Ga vacancy holding 3 added H near the Al$_{2}$O$_{3}$-on-GaN(0001) interface, 3.4 Å into the GaN from interface 1, the Ga face, (0001), of GaN against Al2O3 by HSE (remark: one site in one model; includes a wider rearrangement of the stack; not checked against measurements) → binding energy (positive if bound) relative to 3 separate atoms of interstitial H 5.1 Å into the GaN (Fermi level at the CBM of GaN) 8.18 eV